Simulation summary

With harmonic transition-state theory on rev-vdW-DF2, we obtain for CH3CH2O(ads) → CH3CHO(ads) + H(ads) on the Ru(0001) surface (remark: this method missed its lab check on barriers) a 200 °C forward rate constant, log10(k/s⁻¹) of 6.4, a 300 °C forward rate constant, log10(k/s⁻¹) of 7.6, a 400 °C forward rate constant, log10(k/s⁻¹) of 8.3 and a log10 of the reverse rate constant in s⁻¹ at 300 °C, per site at unit coverages of 6.8.